N<sub>2</sub>RuZr in P4/mmm was studied in r2SCAN meta-GGA (remark: doubtful: it includes the strain energy of another functional's geometry), where its ΔH<sub>f</sub> equals -0.8 eV/atom.
C<sub>2</sub>Ge<sub>2</sub>Si<sub>3</sub>Sn in Pmm2 ((001) in-plane biaxial strain of +1%) was studied in r2SCAN meta-GGA, where its maximum first-shell Ge–neighbour separation r<sub>max</sub> equals 2.420 angstrom and its strain perpendicular to the (001) plane equals -0.736 %.
Within GW (G0W0 from PBEsol), GeLi<sub>2</sub>O<sub>4</sub>Zn in C2/m is found to have a theoretical band gap E<sub>g</sub> of 4.8 eV.
BiLi<sub>2</sub>NbO<sub>6</sub> in R3 (under biaxial strain of +2% in the (10-10) plane, other dimensions fixed) was studied in DFT (PBE), where its mean distance to the closest neighbouring atom equals 2.004 angstrom, its smallest first-neighbour distance of lithium equals 2.014 angstrom and its maximum first-shell Li–neighbour separation r<sub>max</sub> equals 2.286 angstrom.
Within DFT (PBEsol), Ru<sub>3</sub>W in P6<sub>3</sub>/mmc is found to have a unit-cell edge length a of 5.446 angstrom, a unit-cell parameter c of 4.325 angstrom, a ρ of 14.56 g/cm3 and a mean distance to the closest neighbouring atom of 2.673 angstrom.
Ge<sub>2</sub>MgO<sub>4</sub>Zn in P3m1 was studied in SevenNet-0 (machine-learned potential), where its ΔH<sub>f</sub> equals -1.4 eV/atom.
In the lab, unstrained SnTe (Fm-3m) shows a band gap of 0.3 eV (0 K). rocksalt SnTe (under biaxial strain of +3% in the (001) plane, other dimensions fixed) was studied in r2SCAN meta-GGA, where its theoretical band gap E<sub>g</sub> equals 0.3 eV.
GaRu<sub>3</sub> in I4/mmm was studied in PET-OMat-S (machine-learned potential), where its average volume per atom equals 14 A^3/atom.
BeO in P42/mnm (-2% biaxial strain in the (001) plane) was studied in PBEsol+D3, where its energy relative to the unstrained structure equals 6.859 meV atom⁻¹ and its mean in-plane normal stress in the tension-positive convention equals -8.040 GPa.
Within WC, CdSe<sub>5</sub>Zn<sub>4</sub> in R3m ((0001) in-plane biaxial strain of -1%) is found to have a hole conductivity effective mass (directional harmonic mean) of 0.325 m_0.
Within PBE+D3(BJ), GeMgO<sub>2</sub> in Amm2 is found to have a conduction-band effective mass of 0.34 m_0.
Within DFT (PBE), Ge<sub>2</sub>HfO<sub>8</sub>Zr in Pm is found to have an average volume per atom of 12 A^3/atom.
Within HSE06@PBE, GaN<sub>5</sub>O<sub>14</sub> in I-4 (at 3 GPa) is found to have a theoretical minimum direct band gap of 4.211 eV.
Within SevenNet-0 (machine-learned potential), Co<sub>3</sub>Mo<sub>2</sub>Ni<sub>3</sub> in P4mm is found to have an average volume per atom of 12 A^3/atom.
Within mBJ, CsAlH4 in I-4m2 is found to have a theoretical band gap E<sub>g</sub> of 6.7 eV.
Within DFT (PBEsol), Si<sub>4</sub>TaW in Cmmm (under uniaxial strain of -2.25% in the [001] direction) is found to have an average volume per atom of 14 A^3/atom.
Al<sub>2</sub>IrRh in P4/mmm (in the unit cell of RhCoAl<sub>2</sub>) was studied in r2SCAN meta-GGA, where its DOS within ~0.2 eV of E<sub>F</sub> equals 0.221 states/eV per atom and its mean carrier speed at the Fermi energy equals 4.827 10⁵ m/s.
Li<sub>2</sub>O<sub>6</sub>OsTa in R3 ((0001) in-plane biaxial strain of -2.4%) was studied in DFT-LDA, where its DOS within ~0.2 eV of E<sub>F</sub> equals 0.523 states/eV per atom, its spin polarisation in the vicinity of the Fermi level equals 28.99 % and its largest on-site spin moment equals 1.013 μB.
Sn2Si3 in C2/m was studied in r2SCAN meta-GGA, where its average volume per atom equals 25 A^3/atom.
Al<sub>3</sub>Co<sub>3</sub>TaTi in P-4m2 was studied in EAM (force field), where its average volume per atom equals 15 A^3/atom.
GeRu<sub>4</sub>Si<sub>3</sub> in R3 was studied in DFT (PBE), where its theoretical minimum direct band gap equals 0.283 eV.
SnGe4SeTe4 in Cm was studied in revTPSS, where its average volume per atom equals 27 A^3/atom.
Ba<sub>3</sub>HfO<sub>9</sub>Ti<sub>2</sub> in Pmm2 was studied in r2SCAN meta-GGA, where its ΔH<sub>f</sub> equals -3.5 eV/atom.
Within DFT (PBE), CuAlO2 in P3m1 is found to have a ΔH<sub>f</sub> of -1.6 eV/atom.